When Pt6Rh2B (space group P63/mmc) is calculated with DFT (r2SCAN), the density is 18.22 g/cc, the atomization energy per atom is 5.79 eV atom⁻¹ and the density of states at the Fermi energy is 1.377 per eV per atom. When NiCrB (space group Pnma) is calculated with DFT (r2SCAN), the density is 7.15 g/cc, the decomposition energy (negative if stable) is 0 meV/atom, the atomization energy per atom is 5.07 eV atom⁻¹ and the density of states at the Fermi energy is 0.16 per eV per atom. When GaZnSc6 (space group Amm2) is calculated with DFT (r2SCAN), the density is 3.80 g/cc, the decomposition energy (negative if stable) is 36 meV/atom, the atomization energy per atom is 3.83 eV atom⁻¹ and the density of states at the Fermi energy is 0.74 per eV per atom. We ran r2SCAN+rVV10 on SnGd2S5 (space group Pbam) and found that its density is 5.88 g/cc, its decomposition energy (negative if stable) is -11 meV/atom and its atomization energy per atom is 5.13 eV atom⁻¹. Experimentally, it has a density of 5.907 g/cm³ (orthorhombic, from X-ray cell). When VClF2 (space group P42/mnm) is calculated with r2SCAN+U, the density is 3.44 g/cc. When MnAuGe (space group F-43m) is calculated with DFT (r2SCAN), the density is 9.47 g/cc, the decomposition energy (negative if stable) is 81 meV/atom, the atomization energy per atom is 3.66 eV atom⁻¹ and the density of states at the Fermi energy is 0.27 per eV per atom. We ran r2SCAN+U on uranic oxide (space group Pm-3n) and found that its density is 11.86 g/cc, its decomposition energy (negative if stable) is 495 meV/atom and its density of states at the Fermi energy is 0.28 per eV per atom. Experimentally, UO3 (α, hexagonal, P-3m1) has a density of 8.3 g/cm³. When SnTh3 (space group Pm-3m) is calculated with DFT (r2SCAN), the density is 11.22 g/cc, the atomization energy per atom is 5.61 eV atom⁻¹ and the density of states at the Fermi energy is 1.19 per eV per atom.